DFT results

| Compound | Space group | Method | Result |
|---|---|---|---|
| Ti2VTe6 | C2/m | r2SCAN+rVV10 | maximum spin moment within an atomic sphere 1.77 Bohr magnetons |
| manganese(II) chromate | P21/c | r2SCAN+U | first-neighbor distance r(Cr–O) 1.62 angstrom; first-neighbor distance r(Mn–O) 2.09 angstrom |